Computed values

CoRuPS in Pmn21 was studied in r2SCAN, where its shear modulus μ equals 67 GPa and its modulus of elasticity equals 174 GPa. Within r2SCAN+rVV10, orthorhombic K2(NO3)(N3) in Pmc21 is found to have a magnetic moment per atom of 0.0 μ_B/atom. Within Boltzmann equation in r2SCAN+U, monoclinic MgFeV4O12 in C2/c (temperature: 300) (remark: without scattering by spins) is found to have an average lattice thermal conductivity at 300 K (r2SCAN+U) of 1.32 W/(m·K), a lowest directional κ_L at 300 K (r2SCAN+U, phonon BTE) of 1.20 W/(m·K) and a κ_lat anisotropy ratio (max/min) at 300 K from BTE calculations using r2SCAN with a Hubbard U correction of 1.17. CrB4O6N in P63mc (temperature: 300, grain: 20) was studied in r2SCAN+U, where its four-phonon contribution to the total scattering rate of heat-carrying phonons at 300 K (BTE, r2SCAN+U) equals 2.4 % and its MFP above which phonons contribute half of κ_L at 300 K from the Boltzmann transport equation with r²SCAN+U equals 269.1 nm.